Calculated properties

Nb4N3 (I4/mmm), Au on N's site, the lowest of the inequivalent sites, rich limits set by the pure elements or spontaneous vacancies, ignoring other compounds / optB86b-vdW on r2SCAN geometries (remark: not checked against measurements) / defect formation energy of dissolved Au, Nb-rich chemical potentials, bulk Au reference 5.24 eV / defect formation energy of dissolved Au, N-rich chemical potentials, bulk Au reference 7.92 eV
cubic NiAl (Pm-3m), Y incorporated on the Al sublattice (YAl), element-rich limits at μ_i = μ_i(pure element) or where a vacancy formation energy reaches zero, other compounds neglected / DFT-r2SCAN (remark: not checked against measurements) / defect formation energy of dissolved Y, Ni-rich chemical potentials, bulk Y reference 0.92 eV / defect formation energy of dissolved Y, Al-rich chemical potentials, bulk Y reference 1.98 eV
cubic RhAl (Pm-3m), phosphorus trapped by the aluminum vacancy, P with 8 Rh and 6 Al neighbors, incl. vacancy formation, μ_P from PH3 with H2 released, μ_Al from pure Al / DFT-r2SCAN (remark: not checked against measurements) / solution energy E_sol excluding zero-point energy 2.82 eV / zero-point-corrected energy of solution ΔE_sol 2.62 eV
an extra Rh atom in amorphous GeSe, charge +1, Fermi level at mid-gap, mean over cells' lowest sites / DFT-r2SCAN (remark: not checked against measurements; a learned potential made the glass) / heat of solution relative to bulk Rh -0.88 eV / solution energy relative to a free Rh atom -6.29 eV
interstitial Rh in amorphous TiO2, charge q = +3, E_F − E_VBM = E_g/2, mean of the per-cell minimum-energy sites / HSE06 on r2SCAN geometries (remark: not checked against measurements; a learned potential made the glass) / solution energy relative to a free Rh atom -5.53 eV
tetragonal IrO2 (P42/mnm), Ca incorporated on the Ir sublattice (CaIr) / DFT-r2SCAN (remark: not checked against measurements) / defect formation energy of dissolved Ca, chemical potentials fixed by bulk Ca and bulk Ir -3.15 eV
interstitial Sn in amorphous Ta39Al14N47, initially placed in the largest voids and relaxed, averaged over sites / RPBE on r2SCAN geometries (remark: not checked against measurements; a learned potential made the glass) / heat of solution relative to bulk Sn 2.56 eV
cubic TiN (Fm-3m), Y incorporated on the Ti sublattice (YTi) / RPBE on r2SCAN geometries (remark: not checked against measurements) / defect formation energy of dissolved Y, chemical potentials fixed by bulk Y and bulk Ti 1.42 eV
orthorhombic Mo2C (Pbcn), B interstitial (B(i)), lowest-energy site, B coordinated by 6 Mo and 2 C, B from B2H6 with H2 as by-product / r2SCAN+rVV10 on rescaled r2SCAN geometries (remark: not checked against measurements) / solution energy E_sol excluding zero-point energy 0.73 eV / ZPE-corrected solution energy (ZPE from r2SCAN) 0.41 eV
NbSi2 (P6222), Al on Si's site / PBEsol on r2SCAN geometries (remark: not checked against measurements) / defect formation energy of dissolved Al, chemical potentials fixed by bulk Al and bulk Si 0.42 eV
interstitial Mg in amorphous Zn2SiO4, charge state 0, averaged over the lowest-energy site in each cell / DD-PBE0 on r2SCAN geometries (remark: not checked against measurements; a learned potential made the glass; charge or spin leaves the guest in some cells) / solution energy relative to a free Mg atom -3.42 eV
cubic AuAl2 (Fm-3m), argon trapped by the aluminum vacancy, Ar coordinated by 4 Au and 6 Al, vacancy formation energy included, Ar referenced to Ar gas and removed Al to elemental Al / DFT-r2SCAN (remark: not checked against measurements) / solution energy E_sol excluding zero-point energy 5.50 eV / zero-point-corrected energy of solution ΔE_sol 5.53 eV